* Ag₄Ni₃Sb₂O₁₀ (C2/m, no. 12): r2SCAN+U electron mass (normal to the ab plane) 0.33 m_e, electron mass (along b) 0.51 m_e, electron mass (along a) 0.55 m_e
* SrPt3Si (C2/m): DFT (r2SCAN) plasma frequency 3.49 eV, rms Fermi velocity 4.80 ×10⁵ m/s, resistivity times mean free path 20.9 ×10⁻¹⁶ Ω m², lowest plasma frequency 3.26 eV, highest plasma frequency 3.64 eV, resistivity times mean free path along best axis 19.1 ×10⁻¹⁶ Ω m²